Calculated properties

Formula & Space group & System & Method & (V − V$_0$)/V$_0$ [%] \\
\hline
Hf2Nb3N5 & R-3m & at 20 GPa & DFT (r2SCAN) & -5.709 \\